Calculated properties

In3GaAlSb5 (space group Imm2) by HSE06 => computed bandgap energy 0.64 eV